Calculated properties

compound; symmetry; case; functional; remark; result
ZnInGaO₄ (indium gallium zinc oxide); R3m, #160; Zr incorporated on the In sublattice (Zr_In), ordered model, q = +1; GGA-PBEsol; its small supercell probably lowers the symmetry; "smallest eigenvalue of the on-site force-constant matrix of Zr 11.3 eV/Å²; intermediate principal value of the onsite force-constant tensor Φii of the zirconium atom 21.0 eV/Å²; largest eigenvalue of the on-site force-constant matrix of Zr 21.0 eV/Å²"
wurtzite AlN with Si on 18.8% of the cation sites and compensating vacancies on 6.25% of the cation sites; -; stress-free, one quasi-random Al36Si9N48 cell; GGA-PBEsol; not checked against measurements; "a-axis lattice constant 3.085 Å; cell parameter c 4.951 Å"
α-quartz SiO2(10-10) with 7.6 vicinal silanols per nm²; -; etch step (*O)3Si(OH) + HF(g) + HF(g) → (*O)3SiF + HF(g) + H2O(g) (HF replacing OH, with a second HF as the proton's relay), simulation cell of 1.31 nm²; RPBE//r2SCAN+rVV10; not checked against measurements; "E(slab with both reactants co-adsorbed) − E(slab) − ΣE(isolated molecules) -0.67 eV; relative energy of the separated products (separated reactants = 0) -0.05 eV; relative energy of the adsorbed product state (separated reactants = 0) -0.49 eV; energy change on desorption of both gaseous product molecules 0.45 eV"
abstraction MoO₂Br₂(g) + H(g) → MoO₂Br(g) + HBr(g); -; -; PBE0-D3(BJ)//ωB97X-D3(BJ); "the same calculation in ωB97M-V missed its lab check on activation energies; a far lower saddle may exist"; activation enthalpy at 298 K relative to the separated reactants on the doublet surface 19.2 kJ mol⁻¹